DFT results

crystal, symmetry, case, functional, result
MgCd2Y3Au2Ag, Amm2, Amm2 order with 33% unlike pairs, HISS, density of states within about 0.4 eV of the Fermi level 0.541 states/eV per atom
HfV2SnS8, P2/m, spins ferromagnetic, rVV10, density of states within about 0.4 eV of the Fermi level 0.534 states/eV per atom; spin polarisation near the Fermi level 67.83 %; largest spin moment on one atom 1.093 μB
Sc2NiSi4, "Ibam, orthorhombic", -, DFT (r2SCAN), density of states within about 0.4 eV of the Fermi level 0.403 states/eV per atom
indium antimonide (InSb), "Cmcm, orthorhombic", external pressure of 4 GPa, DFT (r2SCAN), density of states within about 0.4 eV of the Fermi level 0.318 states/eV per atom
BaAgNiAl5, "C2/m, monoclinic", -0.75% uniaxial strain parallel to [010], optPBE-vdW, density of states within about 0.4 eV of the Fermi level 0.328 states/eV per atom
Hf4WSe6Te4, "P3m1, trigonal", -, hybrid DFT (HSE06), density of states within about 0.4 eV of the Fermi level 0.179 states/eV per atom
Ba3Ag3Cd2GaGe6, "F222, orthorhombic", -, DFT (PBEsol), density of states within about 0.4 eV of the Fermi level 0.274 states/eV per atom
cementite-type Cr3C, -, -, HISS, density of states within about 0.4 eV of the Fermi level 0.382 states/eV per atom
Ni2GaS4, Fd-3m, -, DFT (r2SCAN), density of states within about 0.4 eV of the Fermi level 0.712 states/eV per atom; shear modulus (Hill average) 33.46 GPa; Young's modulus (Hill average) 90.75 GPa; elastic constant C11 125.5 GPa; elastic constant C12 95.01 GPa; elastic constant C44 56.21 GPa
EuHg2, "P6/mmm, hexagonal", -, DFT (r2SCAN), density of states within about 0.4 eV of the Fermi level 1.848 states/eV per atom; spin polarisation near the Fermi level 72.04 %; largest spin moment on one atom 6.527 μB
Mg4NiRhPd2Sb4, "I222, orthorhombic", -, DFT (PBEsol), density of states within about 0.4 eV of the Fermi level 0.506 states/eV per atom
Nb2Ni, Fmmm, Fmm2 order, optB86b-vdW, density of states within about 0.4 eV of the Fermi level 0.878 states/eV per atom